Calculations on electrons in tetragonal strontium hydride bromide (P4/nmm) with r2SCAN + spin-orbit coupling yield a thermoelectric power at 300 K and a carrier density of 1e+18 cm⁻³ of -417 μV/K, a thermoelectric power at 300 K and a carrier density of 1e+19 cm⁻³ of -225 μV/K and a thermoelectric power at 300 K and a carrier density of 1e+20 cm⁻³ of -75 μV/K.
Calculations on holes in orthorhombic B1 Co1 W1 (Pnma) with r2SCAN + spin-orbit coupling (remark: The undoped crystal's own electrons and holes change the coefficient by 10 μV/K or more up to 10²¹ per cm³ at 300 K, up to 10²¹ at 600 K and up to 10²¹ at 900 K, and the second set's often at heavier doping and lower temperature too. Those values, of which some even have their sign reversed, hang on the overlap, and on giving electrons and holes the same relaxation time. r2SCAN can close a real gap. HSE06 gives these bands no gap) yield a thermoelectric power at 600 K and a carrier density of 1e+18 cm⁻³ of -10 μV/K, a thermoelectric power at 600 K and a carrier density of 1e+19 cm⁻³ of -10 μV/K, a thermoelectric power at 600 K and a carrier density of 1e+20 cm⁻³ of -9 μV/K and a thermoelectric power at 600 K and a carrier density of 1e+21 cm⁻³ of 0 μV/K.